First-principles data

formula & symmetry & case & theory & remark & result \\
\hline
interstitial H in amorphous In-Al-Zn oxide (In:Al:Zn = 3:1:2) & - & 154-atom sample no. 3 & DD-PBE0 + transition-state theory with r²SCAN prefactors & a learned potential made the glass; the activation energy is too high, to judge by measurements on In-Ga-Zn oxides & log D (base 10, D in cm²/s) for the +1 charge state at 100 °C -20.4; log D (base 10, D in cm²/s) for the +1 charge state at 200 °C -16.3; log D (base 10, D in cm²/s) for the +1 charge state at 300 °C -13.6; log D (base 10, D in cm²/s) for the +1 charge state at 400 °C -11.6 \\
pristine Ru(0001) slab & - & band of the symmetric Ru-O stretch of O bonded to three Ru (the higher in wavenumber of 2 such; one mode per cell) at the reacting site after the step RuO4 → RuO3* + O*, 1.0 nm² supercell & r²SCAN+rVV10 & such values missed their lab check in r2SCAN+rVV10; the product may have lower forms & wave number (harmonic) 570 cm^-1 \\
α-cristobalite SiO$_{2}$(101) surface with 4.9 single silanol groups per nm² & - & band of the O-H stretch of OH bonded to Ge (one mode per cell) at the reacting site before the step Ge-O-H* + Hf(NMe2)4 → Ge-O-Hf(NMe2)3* + HNMe2 (earlier: GeCl4 binds at O-H and loses Cl as HCl, then H2O replaces the grafted group's Cl with OH, releasing HCl (three times)), 1.6 nm² supercell & rev-vdW-DF2 & not checked against measurements & I$_{IR}$ per cell (E ⊥ surface) 60 km/mol \\
HZO & Pc & antimony incorporated on the hafnium sublattice, N↑ − N↓ equivalent to 1 μB at q = -2 and 0 μB at q = -3, higher-lying local minimum at q = -2 & DD-r²SCAN & one charge is never the lowest (negative U); the same atoms are lower as another defect; the host also self-traps holes; such values missed their lab check & full width at half maximum of the emission band at 0 K for hole capture at charge -3 0.42 eV \\
(0001) face of hexagonal-phase La$_{2}$O$_{3}$ after hydroxylation, with OH at an areal density of 10.0 nm⁻² & - & surface O atom (bonded to 3 La, and to Si of the adsorbate; 0.2 Å below the adsorbate-free surface's top heavy atom) beside the adsorbed product of the step O-H* + Si2Cl6 → O-Si(SiCl3)Cl2* + HCl (SiCl3 = trichlorosilyl), surface coverage 0.83 nm⁻² & HSE06 ΔSCF on r²SCAN+rVV10 geometries & its lab check passed, but had no case like this; one of several forms of this termination; the surface is metastable, as it has a lower form; the substrate's O line converged slowly; the product may have lower forms; a little less sure, as it converged slowly & O 1s CLS relative to the substrate component 1.94 eV \\
solid Cr(C7H5N)2 (C7H5N has SMILES N#Cc1ccccc1) & - & molecular crystal, space group P21/c, 4 formula units per primitive cell & rev-vdW-DF2 & - & ρ 1.664 g/cm^3; lattice repeat distance along the unique axis 12.048 Å; lowest zone-center optical phonon frequency 31 cm^-1 \\
hydroxylated monoclinic ZrO2(-111), with 4.5 bridging OH per nm² & - & C atom (bonded to H and 2 N) of intact adsorbed imidazole, coverage 0.75 per nm² & r²SCAN on r²SCAN+rVV10 geometries & - & net Bader charge of the carbon atom in the ground state 1.05 e; Bader charge of C with the core hole (hole charge included) -0.20 e; extra electrons in the adsorbate's Bader volumes with the core hole relative to the ground state (overestimate of charge transfer) 0.13 \\
bare Ir(111) & - & ordered monolayer of the phosphonic acid C11H25O4P (R-PO(OH)2 → RPO3H* + ½ H2, R = 11-hydroxyundecyl), 4.49 molecules per nm², 2 per cell & rev-vdW-DF2 & not checked against measurements; a thicker slab probably binds a little more strongly & grafting energy per molecule from the vapour onto the ungrafted surface (favourable when negative) -2.17 eV; monolayer formation energy per unit area from the uncoated surface and the gas (negative if favourable) -9.7 eV/nm² \\
S on As's site with added H near the interface of Al2O3 on As-terminated In0.5Ga0.5As(001) & - & top interface Al$_{2}$O$_{3}$/In$_{0.5}$Ga$_{0.5}$As(001) with As termination, no. 1, 4.0 Å on the In$_{0.5}$Ga$_{0.5}$As side & r2SCAN meta-GGA & one site in one model; one charge is only metastable; the same calculation in HSE06 missed its lab check & thermodynamic charge transition level ε(+1/0) referenced to the In$_{0.5}$Ga$_{0.5}$As valence band maximum -0.58 eV \\
clean InAs (111)B substrate with the (2×2) surface structure & - & reaction InCl(g) → InCl* (adsorption of a growth species), surface cell area 1.92 nm² & r²SCAN+rVV10 & not checked against measurements & ΔE$_{ads}$ (negative when energetically favorable) -0.84 eV \\
titanium diboride & P6/mmm & vacancy-assisted germanium migration, Ti-site substitutional–vacancy pair, vacancy also on the Ti site & PBEsol on r²SCAN geometries & the same calculation in r2SCAN missed its lab check; may not be converged with the cell's size & Q at fixed vacancy concentration 4.30 eV \\
Ta solute at the Σ19(331)[1-10] STGB in fcc Cu & - & 0.9 solute atoms/nm² & r2SCAN meta-GGA & this method missed its lab check & solute segregation energy from its most stable site in bulk Cu to the most favourable segregation site (negative for exothermic segregation) -0.52 eV \\
amorphous 3:1:1 indium-gallium-zinc oxide & - & no defects introduced & HSE06 on r²SCAN geometries & such values missed their lab check, which had only other elements; a learned potential made the glass & mean absolute ¹¹⁵In quadrupolar coupling constant C_Q averaged over 8 quenched samples 212 MHz; mean absolute ¹¹⁵In quadrupolar coupling constant C_Q (minimum of 8 quenched samples) 197 MHz; average magnitude of the ¹¹⁵In quadrupole coupling constant C_Q, highest of 8 melt-quenched structures 225 MHz; 1σ variation of the mean ¹¹⁵In C_Q magnitude across 8 quenched samples 9 MHz \\
Ta on W's site in amorphous W36Si14N50 & - & mean over sites & PBEsol on r²SCAN geometries & not checked against measurements; a learned potential made the glass & formation energy of the substitutional atom, bulk Ta and W references -1.15 eV \\
cubic Y2O3 & Ia-3 & vanadium (V, which isn't a vacancy) on Y's site, on the Y site with 6 O neighbours at a mean 2.28 Å, net spin 1 μB at charge +1 and 2 μB at charge 0 & DD-r²SCAN & a real capture probably passes through an excited state; the carrier changes its orbital on the way; the host also self-traps holes; such barriers missed their lab check, and real ones can be far lower & Marcus activation energy for hole capture by the defect in charge state 0 0.54 eV \\
parallel bilayer of MgCl2 in AbC CaB stacking & - & bottom-up stacking notation, uppercase anions & rev-vdW-DF2 & not checked against measurements & bilayer energy minus that of the AbC AbC stacking sequence 44.99 meV per unit cell; interlayer spacing d (between the facing atomic planes) 3.618 Å \\